Computed values

* Mo5 Se9 Te1 in #8, sheet, 1L: HSE06+D3(BJ) (remark: doubtful) E_vac − E_CBM 3.84 eV
* As2 Ba1 Ge1 in #122, (110)-oriented surface, 10.5 Å thick film: HSE06 E_vac − E_CBM 2.86 eV
* Be1 Hg1 S2 in #31, (100)-oriented surface, 7.4 Å thick film: PBEsol E_vac − E_CBM 4.15 eV
* PbZrO3 in P21/c, (110) surface, 8.7 Å film: r2SCAN E_vac − E_CBM 2.65 eV
* I5 Na4 Rb1 in #12, (010)-oriented surface, 4.6 Å thick film: HSE06 E_vac − E_CBM 1.83 eV
* RaO in Fm-3m, (110) surface, 22.1 Å film: PBEsol E_vac − E_CBM 1.27 eV
* Tl5BiTe4, (110) film, about 9 Å thick (on the ordered crystal's own axes), with In for the outermost Tl: r2SCAN E_vac − E_CBM 3.74 eV
* Pb2 Se1 Te1 in #59, (100)-oriented surface, 8.8 Å thick film: r2SCAN E_vac − E_CBM 3.67 eV
* Cs1 H1 O1 in #62, (100)-oriented surface, 8.8 Å thick film: r2SCAN+rVV10 E_vac − E_CBM 0.50 eV
* C1 Li1 N1 S1 in #62, (010)-oriented surface, 7.3 Å thick film: PBEsol (remark: doubtful: the cells may differ in a second way, such as a distortion that only some of them made, so their differences needn't come from the stated change) E_vac − E_CBM 2.21 eV
* Mo1 S6 Te4 W4 in #8, sheet, number of layers: 2: HSE06+D3(BJ) (remark: doubtful) E_vac − E_CBM 3.34 eV
* Cd1 Se4 Te1 Zn4 in #160, (11-20)-oriented surface, 4.1 Å thick film: HSE06 E_vac − E_CBM 3.10 eV
* Cd2 Cs1 Na1 Sb2 in #164, (11-20)-oriented surface, 12.1 Å thick film: HSE06 (remark: doubtful: this k-mesh is coarse for a metal) E_vac − E_CBM 2.86 eV
* zinc-blende cadmium selenide, (110)-oriented surface, 8.6 Å thick film: PBEsol E_vac − E_CBM 4.35 eV [observed: CdSe (P63mc): electron affinity = 4.95 eV (approximate value)]
* Cd3 S2 Se2 Zn1 in #38, (010)-oriented surface, 5.3 Å thick film: HSE06 E_vac − E_CBM 3.45 eV
* ScAlO3 perovskite in Pnma, (100) surface, 7.8 Å film: PBEsol E_vac − E_CBM 3.19 eV